As6 Re3 Sn1 in I4/mmm, element: Sn by PBEsol, harmonic -> root-mean-square displacement of Sn along one axis at 298 K by PBEsol 0.063 Å